Computed values

compound & system & theory & remark & result \\
\hline
silicon (001) (clean, 2x1 reconstruction) & band of the Si-H stretch of SiH bonded to two Cl and Ge (one mode per cell) at the reacting site after the step SiH2Cl2(g) → SiHCl2* + H* (at the two atoms of one dimer (bare Si and bare Ge)), supercell cross-section 2.4 nm² & DFT-PBEsol & the product may have lower forms & mean length of the bonds involved in the stretch 1.496 Å \\
the gas-phase dissociation SiCl2(NiPr2) → SiCl(NiPr2) + Cl & - & B2GP-PLYP-D3(BJ)//ωB97X-D3(BJ) & not checked against measurements & 0 K bond dissociation energy 2.70 eV \\
alpha-germanium & pair made of a monovacancy and a monovacancy (Va_Ge–Va_Ge), at the measured lattice, charge -2, spin 1, about C2h symmetry, nucleus: Ge with 4 Ge at 2.45 to 2.49 Å, 4.41 Å from the atom with the most spin, mean of 2 alike & r²SCAN on HSE06 geometries & the ground state is unsure; probably depends on the cell's size; the isotropic part lacks core polarization & a_iso(⁷³Ge) -5.52 MHz; b(⁷³Ge) (hyperfine tensor with A∥ = a + 2b) -0.13 MHz \\
gas-phase dissociative electron attachment e⁻ + SiH(NHtBu)2 → SiH(NHtBu) + NHtBu⁻ & - & ωB97M-V//ωB97X-D3(BJ) & not checked against measurements & thermochemical reaction threshold ΔE(0 K) 1.62 eV \\